Calculated properties

crystal & symmetry & system & theory & remark & result & expt. \\
\hline
Ag2ZnSnS4 & I-4 & (100) surface & r2SCAN+rVV10 & - & γ_surf 0.7 J m⁻² & - \\
(001)-oriented CsRbCu2TiSnO6 surface & #11 & - & r2SCAN+rVV10 & - & ionization potential (semilocal DFT) 2.54 eV; electron affinity at the semilocal level 1.09 eV & - \\
Tl4In3AlS8 & P4/nbm & - & r2SCAN+rVV10 & - & shear modulus G 16 GPa; Young's modulus 42 GPa & - \\
Ba6Ca2ZnSe3O18 & #164 & - & HSE06 hybrid DFT & - & mean atomic volume 13 A^3/atom & - \\
Heusler Pd2TiIn & - & - & r2SCAN meta-GGA & - & formation energy from the elements -0.6 eV per atom & - \\
ThOs2P2 & #129 & - & r2SCAN+rVV10 & - & magnetic moment 0.0 μB/atom & - \\
Hf8N & Pnnm & (101) surface & r2SCAN meta-GGA & - & γ_surf 2.3 J m⁻² & - \\
Li2CaZrF8 & #119 & - & HSE06 hybrid DFT & - & mean atomic volume 13 A^3/atom & - \\
ScNiSi & #62 & - & r2SCAN meta-GGA & - & shear modulus G 79 GPa; Young's modulus 200 GPa & - \\
Pt3Te7 & #147 & - & r2SCAN+rVV10 & - & shear modulus G 31 GPa; Young's modulus 79 GPa & - \\
CsCdP & #63 & - & r2SCAN meta-GGA & - & shear modulus G 6 GPa; Young's modulus 17 GPa & - \\
Na8Ba3SrMg4(PO4)8 & #147 & - & r2SCAN meta-GGA & - & magnetic moment 0.0 μB/atom & - \\
GeS & I4/m & - & r2SCAN+rVV10 & - & formation energy from the elements -0.2 eV per atom & GeS (orthorhombic, Pnma): formation enthalpy = -69 kJ/mol \\
Mg8MoSn7Sb15Te & #1 & - & r2SCAN+rVV10 & - & mass density 4.69 g/cm3; energy above the convex hull of competing phases 118 meV atom⁻¹; E_coh 2.92 eV per atom & - \\
(011)-oriented RhZn2Ga surface & #67 & - & r2SCAN+rVV10 & - & γ_surf 1.4 J m⁻² & - \\
ZrNbNi6 & #187 & - & r2SCAN meta-GGA & - & incompressibility 211 GPa & - \\
TiB3O6 & #15 & - & r2SCAN meta-GGA & - & shear modulus G 61 GPa; Young's modulus 158 GPa & - \\
SrCu3O4 & Cmmm & - & r2SCAN+U & - & mass density 5.34 g/cm3; energy above the convex hull of competing phases 24 meV atom⁻¹ & - \\
GdNb2O6 & #2 & - & r2SCAN meta-GGA & - & equilibrium crystal shape (ECS) elongation 1.37; Wulff shape flatness 1.05; area fraction of the dominant facet family in the Wulff shape 21 %; mean specific surface energy of the Wulff polyhedron 0.88 J m⁻²; formation energy ΔE_f for a 5 nm crystallite -3.017 eV per atom; sphericity of the equilibrium crystal shape 0.90 & - \\
ScZr23N32 & #6 & - & r2SCAN meta-GGA & - & mean atomic volume 12 A^3/atom & - \\
Sr4Cd2As2Se3 & #164 & - & HSE06 hybrid DFT & - & calculated energy band gap 1.4 eV & - \\
CdZn2Sn3N6 & #122 & - & HSE06 hybrid DFT & - & calculated smallest direct gap 0.98 eV; calculated E_g^SOC 0.98 eV & - \\
Zr2PdPt6Au & #12 & - & DFT (PBEsol) & - & calculated energy band gap 0.0 eV & - \\
Pd3Sb & #221 & - & r2SCAN meta-GGA & - & shear modulus G 34 GPa; Young's modulus 96 GPa & - \\
CaY12Zr2TcO24 & #148 & - & r2SCAN meta-GGA & the magnetic order is undecided & magnetic moment 0.0 μB/atom & - \\
TaNb2O6 & #136 & - & DFT (PBEsol) & - & formation energy from the elements -2.6 eV per atom & - \\
(111)-oriented Na2HgTe surface & #225 & - & r2SCAN+rVV10 & - & γ_surf 0.3 J m⁻² & - \\
BeAl15Hf7AsO40 & P1 & - & r2SCAN0 & - & formation energy from the elements -3.3 eV per atom & - \\
ZnGa26N27 & #216 & element: N & r2SCAN, harmonic & - & r2SCAN-calculated lowest optical vibrational frequency at Γ (minus sign for imaginary modes) 122 cm⁻¹; largest vibrational wavenumber at the Brillouin-zone centre (r2SCAN, LO shift omitted) 702 cm⁻¹; r2SCAN frequency of the softest cell-doubling mode (imaginary shown as negative) 74 cm⁻¹; softest unstable phonon frequency calculated with the r2SCAN functional (negative, or 0 if there is none) 0 cm⁻¹; phonon cutoff frequency from r2SCAN 706 cm⁻¹; ⟨ω_ph⟩ (r2SCAN) 415 cm⁻¹ & - \\
MnIrTe4 & #164 & - & DFT (PBEsol) & - & formation energy from the elements -0.2 eV per atom & - \\
CsMg4SbTe3 & P-3m1 & - & optB86b-vdW & - & mean atomic volume 35 A^3/atom & - \\
(311)-oriented C54 NbSi2 surface & - & slab: large & r2SCAN meta-GGA & - & r²SCAN ΔE_ads(F) -1.97 eV & - \\